Simulation summary

* (001) NaAlSe2 surface (C2/m), t_film = 5.6 Å: PET-MAD-S 1.6 (machine-learned potential) surface formation energy 0.51 J/m2